r2SCAN+rVV10//rev-vdW-DF2 run on dissociation of adsorbed BF into adsorbed B and F on Pt(111) (remark: not checked against measurements) finished: reaction energy (each species adsorbed separately) = 2.63 eV
DFT (r2SCAN) run on rhombohedral FOY (space group R-3m, No. 166), Au at an interstitial site (remark: the spin is unsure; a lower state may be missing) finished: unpaired electrons (charge +4) = 1, unpaired electrons (charge +3) = 0.0, unpaired electrons (charge +1) = 0.0, local moment on the Au atom (charge +4, in its PAW sphere) = 0.26 μB